Simulation summary

1. 4H-SiC (P63mc), Sc on Si's site, 4H polytype, quasi-cubic (k) Si site, charge -1, no free-carrier scattering, 1e20 defects/cm³, averaged over directions: r2SCAN + T-matrix and Boltzmann transport (remark: this method missed its lab check on dopants that give free carriers; the defect's scattering is probably a little low) LTC at 300 K with a 20 nm boundary MFP 25.8 W/(m·K), LTC at 300 K with a 100 nm boundary MFP 55.8 W/(m·K), LTC at 300 K with a 1000 nm boundary MFP 102 W/(m·K)
2. rutile SnO2 (P42/mnm), V on Sn's site, charge +1, no free-carrier scattering, 1e20 defects/cm³, averaged over directions: HSE06 (partly with r2SCAN force constants) + T-matrix and Boltzmann transport (remark: the same calculation in r2SCAN missed its lab check on dopants that give free carriers; the change in the bonds probably reaches beyond the atoms calculated; rough, as an atom is too loosely held to be harmonic) LTC at 300 K with the defect modelled solely by its mass difference ΔM 42.9 W/(m·K)
3. zinc-blende ZnSe, B atom occupying a Zn lattice site, charge +1, no free-carrier scattering: r2SCAN + T-matrix and Boltzmann transport (remark: this method missed its lab check on dopants that give free carriers; the defect's scattering is probably a little low) lattice thermal conductivity (LTC) with 1 × 10^17 defects/cm^3 at T = 300 K 18.2 W/(m·K), k$_{L}$ (300 K, defect conc. 1e18 cm⁻³) 18.1 W/(m·K), lattice thermal conductivity at 300 K for a defect concentration of 1 × 10¹⁹ cm⁻³ 17.5 W/(m·K), lattice thermal conductivity (LTC) with 1 × 10^20 defects/cm^3 at T = 300 K 14.3 W/(m·K), lattice thermal conductivity (LTC) with 1 × 10^21 defects/cm^3 at T = 300 K 7.92 W/(m·K)
4. zinc-blende GaAs (F$\bar{4}$3m, No. 216), point defect B$_{i}$, charge +1, no free-carrier scattering, 1e20 defects/cm³: HSE06 (partly with r2SCAN force constants) + T-matrix and Boltzmann transport (remark: the same calculation in r2SCAN missed its lab check on dopants that give free carriers; the defect's scattering is probably a little low; from a small supercell, whose images affect the defect strongly) κ$_{lat}$ at 300 K with defect-induced IFC changes alone (defect mass set to zero) 23.8 W/(m·K)